According to B3LYP, Reuss's bound, as under hydrostatic pressure, dolomite CaMg(CO3)2 (space group R-3) has a bulk modulus of 88 GPa. When CaMg(CO3)2 (R-3) is measured, the bulk modulus is 94.8 GPa (trigonal, 298 K, adiabatic, Hill average from measured single-crystal stiffnesses, ultrasonic pulse).